Simulation summary

## Sn2GeSiO8 [Cmmm], Ga substituting for Ge, 1 in 4
DFT (r2SCAN) results
lattice parameter a: 6.365 Å
unit-cell parameter b: 6.480 Å
lattice constant c: 6.025 Å
average distance from the impurity site to the 6 nearest atoms: 1.998 Å
volume change per atom: 0.637 %

## CaHgGeSe3 [P-6], In substituting for Ge, 1 in 6
DFT (r2SCAN) results
calculated largest spacing between adjacent energy levels near the Fermi level: 0.779 eV
calculated energy gap between occupied and unoccupied states: 0.000 eV

## rhombohedral InSe [R3m], sheet, 1 layer thick
PET-OMAD-S+D3(BJ) (machine-learned potential) results
ΔH<sub>f</sub>: -0.32 eV atom⁻¹

## trigonal Se [P3<sub>1</sub>21], F<sub>i</sub><sup>0</sup>, 27-atom supercell, referenced to the pure elements
PBE+D3(BJ) results
formation energy E<sub>f</sub>: -0.59 eV

## ThRu2Ge2 [I4/mmm], neutral Ru vacancy, 25-atom cell
DFT (r2SCAN) results
mean radial shift ⟨Δr⟩ of the defect's first neighbours (negative if inward): -0.192 Å
maximum host-atom displacement: 0.196 Å

## rutile TiO2 [P42/mnm], In substituting for Ti, under +1.2% of biaxial strain in the (001) plane, 12.5% In
DFT (PBEsol) results
lattice parameter a: 4.649 Å
lattice constant c: 2.982 Å
average distance from the impurity site to the 6 nearest atoms: 2.130 Å
volume change per atom: 2.087 %

## orthorhombic AlGa<sub>2</sub>N<sub>3</sub> [Cmc2<sub>1</sub>]
DFT (PBEsol) results
B<sub>0</sub>: 193 GPa

## rhombohedral NaBiTe<sub>2</sub> [R3m], (11-20)-oriented surface, slab thickness = 5.2 Å
DFT (r2SCAN) results
valence band maximum below the vacuum level: 5.45 eV

## orthorhombic Ta<sub>2</sub>AsP [Imm2], (0 1 0)-oriented surface, slab thickness = 5.1 Å
DFT (PBE) results
surface formation energy: 2.59 J m-2

## hexagonal perovskite CsMgCl<sub>3</sub>, (11-20)-oriented surface, slab thickness = 11.2 Å
DFT (PBEsol) results
CBM depth below vacuum: 1.73 eV

## monoclinic Al<sub>8</sub>C<sub>3</sub>Si<sub>2</sub>Ge [Cm]
DFT (PBE) results
remark: doubtful: the cell and its end members may not have kept one structure
enthalpy of mixing ΔH<sub>mix</sub> from the Cm end members Al<sub>8</sub>C<sub>3</sub>Si<sub>3</sub> and Al<sub>8</sub>C<sub>3</sub>Ge<sub>3</sub>: -4.246 meV atom⁻¹

## orthorhombic Hf<sub>3</sub>MoN<sub>4</sub> [Pmn2<sub>1</sub>], Nb<sub>Hf</sub> (site 1 of 3), 8.33% Nb-doped
DFT (PBE) results
DOS within ~0.4 eV of E<sub>F</sub>: 0.363 states/eV per atom